Calculated properties

According to B3LYP-D4/C-PCM, the aqueous cleavage of the Hf-O bond of Hf(OH)3-OZr(OH)3 (a cluster model of doped or mixed HfO2) by HCl (3 further explicit waters, etchant at 1 mol/L, its parts already together, a path on which the metal first binds the new group) (remark: this method missed its lab check; the metal has fewer neighbors than in many solids, so may react far more easily than its film; the metal may hold too few waters; ωB97M-V's barriers on metals are below measured ones; forms with a further bridge, which can be much lower, were left out) has a Gibbs energy rise at 25 °C (between the two points that set ωB97M-V's barrier) of 59.2 kJ/mol.
At the B3LYP-D4/C-PCM level, the aqueous cleavage of the Ge-Si bond of Ge(OSiH3)2(SiH3)-SiH3 (a cluster model of SiGe under its native oxide) by HF (3 further explicit waters, etchant at 1 mol/L, associative path) (remark: this method missed its lab check; ωB97M-V's barriers for Ge and SiGe are far above those from measured etch rates) shows a Gibbs energy rise at 25 °C (between the two points that set ωB97M-V's barrier) of 171.9 kJ/mol.
At the B3LYP-D4/C-PCM level, the aqueous cleavage of the B-O bond of [B(OH)2F-OSiH3]⁻ (a cluster model of borosilicate glass) by water (3 further explicit waters, in pure water, dissociative path) (remark: this method missed its lab check) shows a Gibbs energy rise at 25 °C (between the two points that set ωB97M-V's barrier) of 54.3 kJ/mol.
According to B3LYP-D4/C-PCM, Si–O bond cleavage in Si(OH)3-OSiH3 (a cluster model of SiO2) by H3PO4 in aqueous solution (3 further explicit waters, etchant at 1 mol/L, associative path) (remark: this method missed its lab check) has a Gibbs energy rise at 25 °C (between the two points that set ωB97M-V's barrier) of 71.1 kJ/mol.
At the B3LYP-D4/C-PCM level, the aqueous reaction of Cl2 with GeH2(GeH3)-GeH3 (a model cluster for germanium) that oxidizes the Ge–Ge bond (3 further explicit waters, etchant at 1 mol/L, one-step oxidation) (remark: this method missed its lab check; ωB97M-V's barriers for Ge and SiGe are far above those from measured etch rates) shows a Gibbs energy rise at 25 °C (between the two points that set ωB97M-V's barrier) of 74.1 kJ/mol.
At the B3LYP-D4/C-PCM level, aq. H2O2 oxidation of GaCl2(H2O)-NH2 (Ga-N bond, GaN cluster model) (3 further explicit waters, etchant at 1 mol/L, multistep oxidation) (remark: this method missed its lab check; the metal has fewer neighbors than in many solids, so may react far more easily than its film; the metal may hold too few waters; ωB97M-V's barriers on metals are below measured ones) shows a Gibbs energy rise at 25 °C (between the two points that set ωB97M-V's barrier) of 147.2 kJ/mol.
At the B3LYP-D4/C-PCM level, the aqueous cleavage of the Si-Si bond of Si(SiH3)(PH2)(OH)-SiH3 (a cluster model of silicon with phosphorus) by HF2⁻ (3 further explicit waters, etchant at 1 mol/L, associative path) (remark: this method missed its lab check) shows a Gibbs energy rise at 25 °C (between the two points that set ωB97M-V's barrier) of 97.1 kJ/mol.
At the B3LYP-D4/C-PCM level, the aqueous oxidation of the Si-Si bond of SiH2-SiH2 in the ring SiH2(SiH2)4 (a cluster model of amorphous silicon) by HO2⁻ (3 further explicit waters, etchant at 1 mol/L, multistep oxidation) (remark: this method missed its lab check) shows a Gibbs energy rise at 25 °C (between the two points that set ωB97M-V's barrier) of 55.5 kJ/mol.